Calculated properties

crystal	system	theory	d_min(Sn_ads-Ru_surf) [Å]
SnCl4 on unpassivated, bare Ru(0001)	coverage 0.99 per nm², reacted: split into Sn (on Ru) and 4 × Cl (on Ru), 4 Sn-Cl bonds opened	vdW-DF2	2.74